An In atom (bonded to 6 O; 3.57 Å from the defect) at interstitial H (charge -1; as H on metal; nearest metals Zn at 1.6 Å, Zn at 1.7 Å, Zn at 3.0 Å, Ga at 3.1 Å and Zn at 3.2 Å) in am-InGaZnO₄ was studied in HSE06 on r²SCAN geometries (remark: such values missed their lab check, which had only other elements; a learned potential made the glass; usually not the lowest form at this charge), where its ¹¹⁵In quadrupole coupling C_Q (eQV_zz/h) equals -171 MHz.

Within r²SCAN on r²SCAN+rVV10 geometries, a surface Cl atom (bonded to O of the adsorbate; 0.3 Å above the adsorbate-free surface's top heavy atom) beside reacted atomic O (turned into ClO (with Cl from the slab, on Si)) on α-cristobalite SiO2(101) with 4.9 Cl per nm² (coverage 0.61 per nm²) (remark: other products may be lower) is found to have an initial-state Bader charge of Cl (no core hole) of 0.23 e.